| formula | symmetry | case | theory | remark | result |
|---|---|---|---|---|---|
| bare Cu(111) | - | reaction [C2F3O2]* + HfCp(NMe2)3 → NMe2* + [C2F3O2]Hf(C5H5)(NMe2)2* (HfCp(NMe2)3 = (cyclopentadienyl)tris(dimethylamido)hafnium) at a full inhibitor layer of CF3COOH (bound by CF3COOH → C2O2F3* + ½ H2; 6.1 per nm²), 1.48 nm² cell | r2SCAN+rVV10 | a surface atom is drawn up, over an unknown barrier; an unconfirmed saddle; its electronic state is in doubt | atoms-in-molecules (AIM) charge of the reacting Cu atom at the transition state 0.82 e; atoms-in-molecules (AIM) charge of the reacting O atom at the transition state -1.25 e; atoms-in-molecules (AIM) charge of the reacting Hf atom at the transition state 2.40 e; atoms-in-molecules (AIM) charge of the reacting N atom at the transition state -1.02 e |
| NH3* → NH2* + H* on Rh(111) precovered with 3.0 CH2CHCH2/nm² | - | slab cell with a surface area of 1.01 nm² | rev-vdW-DF2 | not checked against measurements | reaction energy for separately adsorbed reactants and products 0.00 eV |
| silicon (100) surface, 2×1 dimer reconstruction, with one hydrogen atom on each dimer atom | - | reaction TiBr4 → TiBr3* + Br* (opening one of the surface's Si-Si bonds), A = 1.18 nm², P = 10 Pa | transition-state theory on r2SCAN+rVV10 | this method missed its lab check on sticking probabilities; the product can fall back, so it assumes a further step that takes 1 s; with estimated vibrations | log10 of the net rate per site in s⁻¹ at 150 °C, ignoring competing reactions -20.2; log10 of the net rate per site in s⁻¹ at 250 °C, ignoring competing reactions -19.0; log10 of the net rate per site in s⁻¹ at 350 °C, ignoring competing reactions -18.1; log10 of the net rate per site in s⁻¹ at 450 °C, ignoring competing reactions -17.5 |
| a-In-Ga-O (cation ratio In:Ga = 3:1) | - | O atom (neighbours Ga at 1.83 Å (which has 4 O), In at 2.10 Å (5 O), In at 2.13 Å (5 O); 3.0 Å from the defect) at an O vacancy holding one H (charge +1; as H on metal; the missing O was bonded to 3 In and 1 Ga; nearest metals Ga at 1.7 Å, In at 2.2 Å, In at 2.5 Å, Ga at 3.3 Å and In at 3.4 Å) | DFT-r2SCAN | not checked against measurements; a learned potential made the glass; without the cell's charged background, about 0.2 eV higher per unit of positive charge; with the core hole its sign may differ | O 1s binding energy shift in the initial-state approximation, relative to the O mean in the pristine film 0.01 eV; initial-state ΔBE(O 1s) vs. the same atom without the defect -0.51 eV |
| TiRuSi | #62 | r2SCAN-optimized geometry with lattice parameters b < a < c | DFT-HSE06 | its Fermi surface is small, so slight doping could change this greatly | areal ballistic conductance for transport normal to the (111) plane 0.0374 ×10¹⁵ S/m² |
| β-SiC | - | Pt_{C} center, uncharged | DFT-PBEsol | from a small supercell, whose images affect the defect strongly | Pt self-force constant along the softest principal axis 19.5 eV/Å²; middle eigenvalue of the on-site force-constant matrix of Pt 19.5 eV/Å²; on-site IFC of Pt (stiffest axis) 24.8 eV/Å² |
| amorphous InGaZnO4 | - | Zn atom (bonded to 5 O; 3.82 Å from the defect) at an O vacancy holding two H (charge 0; as two H on metals; the missing O was bonded to 1 Ga and 3 Zn; nearest metals Zn at 1.7 Å, Zn at 1.9 Å, Zn at 2.5 Å, Ga at 3.1 Å and In at 3.4 Å) | LAK on r2SCAN geometries | such values missed their lab check; a learned potential made the glass | ⁶⁷Zn quadrupolar coupling constant C_Q -14.2 MHz |
| β-Si3N4 | #176 | N_{i} center, charge state +1, at the N site with 3 Si neighbors at 1.73 Å | DFT-r2SCAN | - | mean Bader charge on 3 N atoms at 2.7 Å from the defect centre -2.30 e; atoms-in-molecules (AIM) charge of one silicon atom 2.8 Å from the defect's center 3.08 e; mean Bader charge on 2 N atoms at 2.9 Å from the defect centre -2.30 e; mean Bader charge on 2 Si atoms at 3.2 Å from the defect centre 3.08 e; mean Bader charge on 2 N atoms at 3.3 Å from the defect centre -2.31 e; mean Bader charge on 2 N atoms at 3.6 Å from the defect centre -2.27 e |
| Hf2Ni | #140 | r2SCAN-optimized geometry | r2SCAN + Boltzmann transport with a constant mean free path | not checked against measurements | transverse orbital magnetoresistance ratio averaged over three axes for field times mean free path of 100 T nm 4.4 %; transverse orbital magnetoresistance ratio averaged over three axes for field times mean free path of 1000 T nm 120 %; longitudinal orbital MR (three-axis average, field × mean free path = 100 T nm) 2.3 %; longitudinal orbital MR (three-axis average, field × mean free path = 1000 T nm) 40 % |
| amorphous SiO2 with 4.1 OH/nm² | - | band of the twist of SiH2 bonded to two O (mixed with the symmetric Si-O stretch of O bonded to two Si; motion of the slab's own bonds; one mode per cell) at the reacting site after the step O-H* + O-SiH3* → (O)2SiH2* + H2 (earlier: SiH3(NiPr2) binds at O-H and loses NiPr2 as HNiPr2), 1.5 nm² per periodic cell | DFT-PBEsol | not checked against measurements; one small patch, and a learned potential made the glass; the product may have lower forms; less sure, as it couples to atoms that were held; rough, from few k-points | total in-plane IR intensity per cell (both components added) 32 km/mol |
| MoOCl4* → MoCl4* + O* on Mo(110) precovered with 10.7 NH/nm² | - | slab cell with a surface area of 1.12 nm² | harmonic transition-state theory on r2SCAN+rVV10//rev-vdW-DF2 | the same calculation in rev-vdW-DF2 missed its lab check on clean surfaces' barriers; the layer rearranges into a higher form than its reference, and a lower one may exist; may be too fast, as any rise to the separated fragments isn't counted | log10(k_f/s⁻¹) at 200 °C 7.0; log10(k_f/s⁻¹) at 300 °C 8.0; log10(k_f/s⁻¹) at 400 °C 8.8; log₁₀ of the reaction probability per gas-surface collision at 300 °C, without blocking by the layer 0.0 |
| free-standing hexagonal BN monolayer with one N atom replaced by O2 | - | - | rev-vdW-DF2 | the conduction band edge is a weakly bound state; such values missed their lab check | trap depth E_c − E_t (0/+) 4.64 eV; trap depth E_c − E_t (-/0) 2.88 eV |
| W(110) (clean surface) | - | reaction HfCl4 → HfCl3* + Cl* at a full inhibitor layer of trichloro(propyl)silane (bound by Si(nPr)Cl3 → SiC3H7* + 3 Cl*; 1.3 per nm²), A = 1.48 nm², P = 10 Pa | transition-state theory on rev-vdW-DF2//r2SCAN+rVV10 | not checked against measurements; from a constrained structure, not a true saddle; the inhibitors move aside, over an unknown barrier; with estimated vibrations | log10 of the net rate per site in s⁻¹ at 150 °C, ignoring competing reactions 4.2; log10 of the net rate per site in s⁻¹ at 250 °C, ignoring competing reactions 3.9; log10 of the net rate per site in s⁻¹ at 350 °C, ignoring competing reactions 1.4 |
| an extra H atom in amorphous Ta2N | - | in one cell, at the most stable site, with nearby atoms Ta 1.96, Ta 1.97, Ta 2.02 Å away | DFT-r2SCAN | a learned potential made the glass | Bader atomic charge q(H) -0.56 e; approximate partial volume of H 1.6 Å³; maximum host-atom displacement (Ta atom) 0.07 Å |
| Al3Nb | #139 | Co_{Nb} center, D0_22 structure | DFT-PBEsol | not checked against measurements | formation energy relative to the most stable Co site in the extreme Al-rich limit, where a native defect has zero formation energy 0.00 eV; formation energy relative to the most stable Co site in the extreme Nb-rich limit, where a native defect has zero formation energy 1.75 eV; relative formation energy of Co (most stable site = 0) at chemical potentials midway between the two limits 0.00 eV |
| the Ru vacancy on Ru/Si-terminated CsCl-type RuSi(110) | - | ideal cut | PBEsol + transition-state theory with r2SCAN vibrations | the same calculation in r2SCAN missed its lab check on pure metals' adatoms | log10 of the surface-defect hopping diffusivity in cm²/s at 300 °C, transverse to [001] -30.7; decimal logarithm of the thickness-weighted surface mass diffusivity δD in cm³/s at 100 °C, across [001], in the stoichiometric crystal -60.3; decimal logarithm of the thickness-weighted surface mass diffusivity δD in cm³/s at 300 °C, across [001], in the stoichiometric crystal -42.4; decimal logarithm of the thickness-weighted surface mass diffusivity δD in cm³/s at 400 °C, across [001], in the stoichiometric crystal -37.4 |
| interstitial F in amorphous In-Zn oxide (In:Zn = 1:1) | - | at a site where it rests at charge -1 as a fluoride ion, with F bonded to In at 2.10 Å, Zn at 2.44 Å, In at 2.45 Å, Fermi level at the conduction band minimum, against ½F2 | DD-PBE0 | a learned potential made the glass; not checked against measurements; one site in one model | formation energy of the defect in the -1 charge state -3.38 eV |
| amorphous In2O3 | - | O atom (bonded to 4 In; 2.70 Å from the defect) at interstitial H (charge +1; as a hydroxyl; nearest metals In at 2.7 Å, In at 2.7 Å, In at 2.8 Å, In at 3.1 Å and In at 3.3 Å) | DFT-r2SCAN | not checked against measurements; a learned potential made the glass; includes a lasting rearrangement of the glass; without the cell's charged background, about 0.2 eV higher per unit of positive charge; with the core hole its sign may differ | O 1s binding energy shift in the initial-state approximation, relative to the O mean in the pristine film 0.09 eV; initial-state ΔBE(O 1s) vs. the same atom without the defect 0.02 eV |
| hexagonal SiC (4H, P6₃mc) containing 3.8×10²⁰ Sn atoms/cm³ in place of 0.781% of the Si atoms | - | neutral dopant in a periodic supercell, hexagonal site with 4 C neighbors, undoped r2SCAN lattice parameters, 3m site symmetry, without SOC | DFT-r2SCAN | not checked against measurements | theoretical energy gap of the pure host crystal 2.605 eV |
| fluorinated (-111) surface of monoclinic HfO2 with 18.3 F atoms per nm² | - | reaction Hf* + 4 F* + 3 H(Me2amd)(g) → Hf vacancy + HfF(Me2amd)3(g) + 3 HF(g) (Me2amd = N,N'-dimethylacetamidinate) at a top Hf atom (originally bonded to already come out onto the surface, 6.3 Å from its site, and has 6 F), rebuilt surface structure, A_cell = 1.31 nm² | RPBE//r2SCAN+rVV10 | r2SCAN+rVV10 missed its lab check on which materials etch; the surface has many rebuilt forms, and lower ones may exist; the surface is metastable, as it has a lower form | overall reaction energy per atom removed 3.43 eV |
| CH3N adsorbed on Si-terminated PtSi(011) (axes b < a < c) | - | - | r2SCAN+rVV10//rev-vdW-DF2 | the same calculation in rev-vdW-DF2 missed its lab check; the surface itself rearranges | formation energy relative to CH4(g), NH3(g) and H2(g) 1.05 eV |
| Ni(iPr-amd)2 adsorbed on Ni-terminated δ-Ni2Si(100) (axes b < a < c) | - | iPr-amd: N,N'-diisopropylacetamidinate | optB88-vdW//rev-vdW-DF2 | the same calculation in rev-vdW-DF2 missed its lab check | surface binding energy of the adsorbate, E_b (negative if bound) -3.41 eV; reaction energy to form it from solid nickel and gaseous CH4, NH3 and H2 11.26 eV |
| Σ65 (11 3 0)[001] symmetric tilt grain boundary in bcc Ta | - | - | LAK + Landauer transport | the same calculation in r2SCAN missed its lab check | resistance-area product 0.686 fΩ m²; mean probability of electron backscattering at the interface 53.6 %; ballistic Landauer conductance per unit area 0.7823 ×10¹⁵ S/m² |
| the Al adatom on Al/Ni-terminated CsCl-type NiAl(211) | - | ideal cut | r2SCAN + transition-state theory with r2SCAN vibrations | this method missed its lab check on pure metals' adatoms | log10 D of the defect itself, not weighted by its concentration, in cm²/s at 300 °C along [01-1] -13.4; base-10 logarithm of the surface mass-transport coefficient δD in cm³ s⁻¹ in the [01-1] direction at 100 °C, stoichiometric material -30.7; base-10 logarithm of the surface mass-transport coefficient δD in cm³ s⁻¹ in the [01-1] direction at 300 °C, stoichiometric material -23.2; base-10 logarithm of the surface mass-transport coefficient δD in cm³ s⁻¹ in the [01-1] direction at 400 °C, stoichiometric material -21.1 |